Simulation summary

Within r²SCAN ΔSCF on r²SCAN+rVV10 geometries, a C atom (bonded to H and 3 F) of intact adsorbed CHF3 on bare monoclinic ZrO2(-111) (coverage 0.75 per nm²) (remark: not checked against measurements) is found to have an initial-state term of the C 1s core-level binding-energy shift relative to C with one H and 3 F neighbours in gaseous CHF3 of 0.45 eV.
a 3-atom Au cluster on monolayer MoTe2 (unreacted with the surface) was studied in DFT (PBEsol) (remark: the same calculation in r2SCAN+rVV10 missed its lab check; the flat form may be barely stable, or a saddle), where its energy change on going from the flat-lying to the heaped or upright form equals -0.69 eV.